Calculated properties

HSE06-D3(BJ)//r²SCAN+rVV10 predicts that the reaction O-As(NMe2)2* + H2O → O-As(NMe2)(OH)* + HNMe2 (co-reactant's ligand exchange; following O-H* + As(NMe2)3 → O-As(NMe2)2* + HNMe2; the grafted As is bonded to one O of the surface) on α-cristobalite SiO2(101) with a single-silanol density of 4.9 nm⁻² (computational cell spanning 1.63 nm^2) has a position of the reacted slab's lowest empty electronic state relative to E_vac after release of any product gas of -1.02 eV.